{"formula": "BaCaSi", "sg": "P4/nmm, No. 129", "xc": "optB86b-vdW", "crystal density [g/cm3]": 3.49, "E_hull (compound itself excluded from the hull) [meV per atom]": -28, "N(EF) [per eV per atom]": 0.03}
{"formula": "TaNiGa", "sg": "F-43m, No. 216", "xc": "r2SCAN", "crystal density [g/cm3]": 11.10, "E_hull (compound itself excluded from the hull) [meV per atom]": -2, "E_coh per atom [eV per atom]": 5.55}
{"formula": "Ca3C18F2", "sg": "P-62m, No. 189", "xc": "r²SCAN+rVV10", "crystal density [g/cm3]": 2.61, "E_hull (compound itself excluded from the hull) [meV per atom]": 75, "E_coh per atom [eV per atom]": 6.95, "N(EF) [per eV per atom]": 0.25}
{"formula": "HfW4N8", "sg": "P2/m, No. 10", "xc": "r2SCAN", "crystal density [g/cm3]": 12.54, "E_coh per atom [eV per atom]": 6.65, "N(EF) [per eV per atom]": 0.005}
{"formula": "La6TaN8", "sg": "Fm-3m, No. 225", "xc": "r2SCAN", "crystal density [g/cm3]": 6.90, "E_hull (compound itself excluded from the hull) [meV per atom]": 153, "E_coh per atom [eV per atom]": 6.03, "N(EF) [per eV per atom]": 0.58}
{"formula": "IrCuZn6", "sg": "P4/mmm, No. 123", "xc": "r2SCAN", "crystal density [g/cm3]": 10.04, "E_coh per atom [eV per atom]": 2.64, "N(EF) [per eV per atom]": 0.251}
{"formula": "BaLaMgRuO6", "sg": "I-4, No. 82", "xc": "r2SCAN", "crystal density [g/cm3]": 6.53, "E_hull (compound itself excluded from the hull) [meV per atom]": 14, "E_coh per atom [eV per atom]": 5.76}
{"formula": "WB2O6", "sg": "P21212", "xc": "r²SCAN+U+rVV10", "crystal density [g/cm3]": 4.70, "E_hull (compound itself excluded from the hull) [meV per atom]": 69}